Simulation summary

When Pb substituting for In (6-fold site) in In2BiSe4 [Imma] (1 in 8) is calculated with r2SCAN+rVV10+SOC, the D(E) averaged from about 0.4 eV below to about 0.4 eV above E_F is 0.235 states/eV per atom.
We ran TASK on tetragonal Mo8V [I4/mmm] and found that its D(E) averaged from about 0.4 eV below to about 0.4 eV above E_F is 0.560 states/eV per atom.
When trigonal BiCdCsBr6 [P312] is calculated with HSE06, the theoretical minimum direct band gap is 4.448 eV.
We ran HISS+SOC on rhombohedral HfBaAs2(11-20) surface [R-3m] (10.0 Å thick film) (remark: doubtful) and found that its theoretical E_g is 0.27 eV.
We ran LDA on S substituting for Cl (4-fold site) in KCdCl3 [Imma] (1 in 18) and found that its total spin magnetic moment of the cell is 1.001 μB and its maximum site-projected spin moment is 0.458 μB.
When the (10-10) surface of Hf3C2N [P-3m1] (5.6 Å film) is calculated with r2SCAN, the vacuum work function is 4.34 eV.
When orthorhombic In2PdZr [Cmcm] is calculated with r2SCAN-L, the D(E) averaged from about 0.2 eV below to about 0.2 eV above E_F is 0.584 states/eV per atom.
When a neutral scandium antisite on the gallium site in orthorhombic GaSc3N4 [Cmmm] (32-atom supercell, elemental reference states) is calculated with HSE06 (remark: doubtful: it includes the strain energy of another functional's geometry), the formation energy is -4.25 eV.